When calcium rhodium sulfide (CaRh2S6) (P-31m) is calculated with r2SCAN meta-GGA, the mean atomic volume is 19.3 Å³ per atom.